Calculated properties

Within r²SCAN, an In atom (bonded to 5 O; 3.78 Å from the defect) at an O vacancy (charge 0; the missing O was bonded to 4 Zn; nearest metals Zn at 1.7 Å, Zn at 1.9 Å, Zn at 2.1 Å, Zn at 2.8 Å and Zn at 2.9 Å) in indium zinc oxide (amorphous, 1 In per 5 Zn) (remark: such values missed their lab check, which had only other elements; a learned potential made the glass; it may ionize in a larger cell) is found to have a C_Q (e²qQ/h) of ¹¹⁵In of -142 MHz and an asymmetry parameter of the nuclear quadrupole interaction of 0.15.

antipolar orthorhombic (Pbca) ZrO2 with Sn on 6.25% of the cation sites and uncompensated vacancies on 1.56% of the O sites (stress-free, one quasi-random Zr30Sn2O63 cell) was studied in r²SCAN (remark: not checked against measurements), where its smallest of the three pseudocubic lattice parameters equals 5.036 Å, its intermediate pseudocubic lattice constant equals 5.110 Å and its longest edge of the pseudocubic cell equals 5.274 Å.

A Cl atom (in C3H7Cl2Si; bonded to Si, and to Ru of the surface; one of 2 alike) of reacted Si(nPr)Cl3 (split into C3H7Cl2Si (on Ru) and Cl (on Ru)) on bare Ru(0001) (coverage 0.99 per nm²) was studied in r2SCAN on r2SCAN+rVV10 geometries (remark: other products may be lower), where its Bader effective charge of chlorine in the ground state equals -0.68 e, its Bader charge of Cl with the core hole (hole charge included) equals -0.09 e and its gain in QTAIM electron population of the adsorbate due to the core hole (exaggerates the charge transfer) equals 0.64.

Within r2SCAN+rVV10//rev-vdW-DF2, Rh(CH2CHCH2)(CO)2* → Rh(CH2CHCH2)(CO)* + CO* on Al/Rh-terminated RhAl(110) (remark: this method puts whole depositions too far uphill) is found to have a Δ_rE for separately adsorbed species of -0.46 eV.

Within harmonic transition-state theory on r2SCAN+rVV10//rev-vdW-DF2, CoH(PF2)(PF3)2(ads) → Co(PF2)(PF3)2(ads) + H(ads) on CoAl(110) with mixed Al/Co termination (remark: the same calculation in rev-vdW-DF2 missed its lab check on barriers; the program warned about an electronic state; the slab's lower magnetic state isn't used) is found to have a lg(k_fwd/s⁻¹) at 200 °C of 12.0, a lg(k_fwd/s⁻¹) at 300 °C of 12.2, a lg(k_fwd/s⁻¹) at 400 °C of 12.4 and a log10 of the reverse rate constant in s⁻¹ at 300 °C, per site at unit coverages of 10.1.

Within r2SCAN ΔSCF on r2SCAN+rVV10 geometries, a C atom (in C6H6N; bonded to H and 2 C; one of 5 alike) of the adsorbed product of the step OH* + aniline → NHPh* + H2O on a-SiO2 functionalized with OH at 4.1 groups/nm² (coverage 0.69 per nm²) (remark: not checked against measurements; one small patch, and a learned potential made the glass; the surface is metastable, as it has a lower form; the product may have lower forms) is found to have a core-level C 1s binding-energy shift (relative to C bonded to H and 2 C in gaseous aniline, 1.39 and 1.40 Å from its heavy neighbours) of 0.11 eV, an initial-state part of the C 1s shift (relative to C bonded to H and 2 C in gaseous aniline, 1.39 and 1.40 Å from its heavy neighbours) of 0.77 eV and a final-state (screening) part of the C 1s shift (relative to C bonded to H and 2 C in gaseous aniline, 1.39 and 1.40 Å from its heavy neighbours) of -0.66 eV.

The reaction O-H* + Mo(PhEt)2 → O-Mo(PhEt)(PhEt·H)* (Mo(PhEt)2 = bis(ethylbenzene)molybdenum) at a full inhibitor layer of ethanol (bound by EtOH + OH* → C2H5O* + H2O; 5.4 per nm²), less one molecule per cell, on amorphous Al2O3 with 7.2 OH per 100 Å² of surface (1.11 nm² cell) was studied in r2SCAN+rVV10 (remark: a spectator ligand has slipped on or left its metal; an unconfirmed saddle; one patch of a glass that a learned potential made; the slab has a lower form), where its Bader charge of the reacting O atom at the transition state equals -1.49 e, its Bader charge of the reacting H atom at the transition state equals 0.13 e, its Bader charge of the reacting Mo atom at the transition state equals 1.21 e and its Bader charge of the reacting C atom at the transition state equals -0.11 e.

cubic PtHg4 [No. 229] (r2SCAN structure) was studied in PBEsol + Boltzmann transport with a constant mean free path (remark: not checked against measurements), where its relative resistivity change in a transverse magnetic field (orbital effect, averaged over three axes, B times mean free path of 100 T nm) equals 2.4 %, its relative resistivity change in a transverse magnetic field (orbital effect, averaged over three axes, B times mean free path of 1000 T nm) equals 110 %, its orbital Δρ_∥/ρ_0 averaged over three axes at Bℓ = 100 T·nm equals 1.4 % and its orbital Δρ_∥/ρ_0 averaged over three axes at Bℓ = 1000 T·nm equals 25 %.

the gas-phase insertion MoH2Cp2 + SiH2 → MoH(SiH3)Cp2 was studied in ωB97M-V//ωB97X-D3(BJ) (remark: this method missed its lab check on transition metals' reaction enthalpies), where its enthalpy change from reactants to products at 298 K equals -262.7 kJ mol⁻¹, its reaction free energy ΔG at 100 °C and 1 bar equals -202.5 kJ mol⁻¹, its reaction free energy ΔG at 200 °C and 1 bar equals -186.2 kJ mol⁻¹, its reaction free energy ΔG at 300 °C and 1 bar equals -169.9 kJ mol⁻¹ and its reaction free energy ΔG at 400 °C and 1 bar equals -153.7 kJ mol⁻¹.

Within r2SCAN+rVV10, the reaction Zr(CH3)* + 3 F* → Zr vacancy + ZrF3(CH3)(g) at a top Zr atom (originally bonded to 6 F) on amorphous ZrF4 (a-ZrF4) (1.39 nm² cell) (remark: not checked against measurements; one site of one small amorphous model) is found to have an etch product desorption energy of 2.80 eV.

An O atom (bonded to 1 Ga and 2 Zn; 3.00 Å from the defect) at interstitial H (charge -1; as a hydroxyl; nearest metals Zn at 2.3 Å, Zn at 2.5 Å, Zn at 2.6 Å, In at 2.7 Å and Ga at 3.3 Å) in am-InGaZnO4 was studied in LAK on r2SCAN geometries (remark: such values missed their lab check; a learned potential made the glass; it may ionize in a larger cell; metals trap two of the electrons, and in HSE06 such forms are almost never as stable as charge +1), where its C_Q (e²qQ/h) of ¹⁷O equals 4.64 MHz.

Au on Si's site in diamond cubic Si [Fd-3m] (net spin 1 μB at charge 0 and 0 μB at charge -1) was studied in HSE (remark: the spin is unsure; the carrier changes its orbital on the way; such barriers missed their lab check, and real ones can be far lower), where its non-radiative electron-capture barrier by Marcus theory, starting from charge state 0 equals 0.32 eV and its Marcus barrier height for hole trapping at the defect with charge -1 equals 0.44 eV.